At the PBEsol on HSE06 geometries level, Tc on the Si site in 4H-carborundum (4H polytype, charge 0, spin 1/2, on the quasi-cubic site of Si, about C1 symmetry, nucleus: C with 3 Si at 1.87 to 1.89 Å and 1 Tc at 1.97 Å, 1.97 Å from the atom with the most spin, mean of 2 alike) shows an isotropic HFCC for ¹³C of -9.79 MHz, a ¹³C anisotropic hyperfine parameter b (A∥ = a + 2b) of 2.27 MHz and a N↑ − N↓ in the atom's Voronoi cell of 0.025 electrons.
According to DFT-HSE06, C on the B site neighboring a B vacancy in cubic boron nitride (charge 0, spin 1, about Cs symmetry, nucleus: C with 4 N at 1.40 to 1.53 Å, part of the defect, 4.04 Å from the atom with the most spin) has an isotropic HFCC for ¹³C of -0.14 MHz, a ¹³C anisotropic hyperfine parameter b (A∥ = a + 2b) of 0.39 MHz and a N↑ − N↓ in the atom's Voronoi cell of 0.000 electrons.
According to DFT-HSE06, a substitutional Pt atom in cubic carbon (C) [Fd-3m, #227] (charge +1, spin 1/2, about C3v symmetry, nucleus: C with 4 C at 1.49 to 1.56 Å, 4.35 Å from the atom with the most spin, mean of 3 alike) has an isotropic HFCC for ¹³C of 8.71 MHz, a ¹³C anisotropic hyperfine parameter b (A∥ = a + 2b) of 1.75 MHz, a N↑ − N↓ in the atom's Voronoi cell of 0.017 electrons, a s-orbital spin population in the atom's PAW sphere of 0.001 electrons and a p contribution to the site's PAW-sphere spin magnetisation of 0.006 electrons.
At the DFT-HSE06 level, C on the O site neighboring Cu at an interstitial site in α-quartz silicon(IV) oxide (charge +2, spin 1/2, about C1 symmetry, nucleus: C with 2 Si at 1.84 to 1.85 Å and 1 Cu at 2.11 Å, part of the defect and with the most spin) (remark: may be spin-contaminated) shows an isotropic HFCC for ¹³C of 94.5 MHz, a ¹³C anisotropic hyperfine parameter b (A∥ = a + 2b) of -59.9 MHz, a N↑ − N↓ in the atom's Voronoi cell of 1.294 electrons, a s-orbital spin population in the atom's PAW sphere of 0.037 electrons and a p contribution to the site's PAW-sphere spin magnetisation of 0.639 electrons.
At the DD-PBE0 on HSE06 geometries level, C on the O site neighboring Si on the Zr site in monoclinic zirconium oxide (charge -1, spin 1/2, on the O site with 4 Zr at a mean 2.21 Å, about C1 symmetry, nucleus: C with 1 Si at 1.86 Å and 3 Zr at 2.35 to 2.57 Å, part of the defect and with the most spin) (remark: this charge is never the stable one) shows an isotropic HFCC for ¹³C of 46.0 MHz, a ¹³C anisotropic hyperfine parameter b (A∥ = a + 2b) of 59.1 MHz and a N↑ − N↓ in the atom's Voronoi cell of 0.713 electrons.
According to r2SCAN on HSE06 geometries, C on the O site neighboring N on the O site in ordered Hf0.5Zr0.5O2 [Pc, #7] (polar orthorhombic phase, Hf and Zr in alternate (001) planes, charge 0, spin 1/2, on the O site with 2 Hf and 2 Zr at a mean 2.19 Å and the O site with 2 Hf and 2 Zr at a mean 2.19 Å, about C1 symmetry, nucleus: C with 1 N at 1.43 Å, 2 Zr at 2.19 to 2.20 Å and 2 Hf at 2.38 to 2.60 Å, part of the defect and with the most spin) (remark: in a test radical the isotropic part was over 25% off the all-electron value) has an isotropic HFCC for ¹³C of 87.9 MHz and a ¹³C anisotropic hyperfine parameter b (A∥ = a + 2b) of 52.2 MHz.
According to PBEsol on HSE06 geometries, C on O's site next to La on Al's site in alpha-Al2O3 [R-3c] (charge -1, spin 1/2, about C1 symmetry, nucleus: C with 3 Al at 1.89 to 1.96 Å and 1 La at 2.32 Å, part of the defect and with the most spin) has an isotropic HFCC for ¹³C of 40.3 MHz, a ¹³C anisotropic hyperfine parameter b (A∥ = a + 2b) of 61.6 MHz and a N↑ − N↓ in the atom's Voronoi cell of 0.700 electrons.
According to DD-PBE0 on HSE06 geometries, C on the O site neighboring Fe on the Ga site in beta-gallia [C2/m, #12] (charge +3, spin 2, on the Ga site with 6 O at a mean 2.00 Å and the O site with 3 Ga at a mean 1.87 Å, about Cs symmetry, nucleus: C with 3 O at 1.29 Å and 1 Fe at 2.49 Å, part of the defect, 2.49 Å from the atom with the most spin) has an isotropic HFCC for ¹³C of -0.67 MHz, a ¹³C anisotropic hyperfine parameter b (A∥ = a + 2b) of 0.95 MHz and a N↑ − N↓ in the atom's Voronoi cell of -0.001 electrons.